Computed values

When the Cu interstitial (Cu_i) in indium trifluoride (space group R-3c) is calculated with r2SCAN with HSE06 band edges (remark: further charges may be stable), the transition level above valence band (+3/+2) is 0.76 eV, the transition level below conduction band (+3/+2) is 5.69 eV, the transition level above valence band (+2/+1) is 3.69 eV and the transition level below conduction band (+2/+1) is 2.77 eV. We ran DFT (r2SCAN) on N on O's site in alpha-Al2O3 (space group R-3c) (remark: N_O(+4) may not be converged) and found that its transition level above valence band (+4/+3) is -0.63 eV. When a Mg-site vacancy (V_Mg) in TiMg3SrN4 (space group I41/a) (16f (0.02, 0.41, 0.56)) is calculated with hybrid DFT (HSE06), the transition level above valence band (-1/-2) is 0.99 eV and the transition level below conduction band (-1/-2) is 2.60 eV. We ran r2SCAN with HSE06 band edges on an In-site vacancy (V_In) in AlInO3 (space group P63/mmc) and found that its transition level above valence band (-2/-3) is 2.31 eV and its transition level below conduction band (-2/-3) is 1.75 eV. When C on O's site next to Zr on Si's site in alpha-quartz SiO2 (space group P3221) is calculated with DFT (r2SCAN) (remark: C_O–Zr_Si(-1) has rearranged away from the named sites; C_O–Zr_Si(-2) has rearranged away from the named sites), the transition level above valence band (-1/-2) is 4.13 eV. When Ge on P's site in HgP2 (space group P43212) (site 8b at 0.19 0.71 0.43) is calculated with r2SCAN with HSE06 band edges, the transition level above valence band (0/-1) is 0.45 eV and the transition level below conduction band (0/-1) is 1.37 eV. We ran DFT (r2SCAN) on Sn on the Ga site complexed with a Ga-site vacancy (Sn_Ga–V_Ga) in cubic gallium monoarsenide (remark: Sn_Ga–v_Ga can rearrange into a lower defect) and found that its transition level above valence band (0/-1) is 0.14 eV and its transition level above valence band (-1/-2) is 0.34 eV. We ran hybrid DFT (HSE06) on Al on the Mg site (Al_Mg) in magnesium imide (space group P6/m) (Wyckoff position 6k (0.13, 0.72, 0.5)) and found that its transition level above valence band (+1/0) is 3.39 eV and its transition level below conduction band (+1/0) is 0.12 eV. We ran PBE0 on F on O's site in monoclinic HfO2 (space group P21/c) and found that its transition level above valence band (+1/0) is 5.93 eV and its transition level above valence band (0/-1) is 6.05 eV. We ran r2SCAN+rVV10 with HSE06 band edges on F on S's site in rock-salt BaS (space group Fm-3m) and found that its transition level above valence band (+1/0) is 3.08 eV and its transition level below conduction band (+1/0) is 0.04 eV. When F on the O site (F_O) in MgMoO4·H2O (space group P-1) (2i Wyckoff site with reduced coordinates (0.14, 0.63, 0.83)) is calculated with r2SCAN with HSE06 band edges, the transition level above valence band (+1/0) is 4.00 eV and the transition level below conduction band (+1/0) is 1.70 eV. We ran hybrid DFT (HSE06) on Ga on the Be site (Ga_Be) in wurtzite beryllium selenide and found that its transition level above valence band (+1/0) is 2.92 eV, its transition level below conduction band (+1/0) is 1.20 eV, its transition level above valence band (0/-1) is 2.95 eV and its transition level below conduction band (0/-1) is 1.17 eV.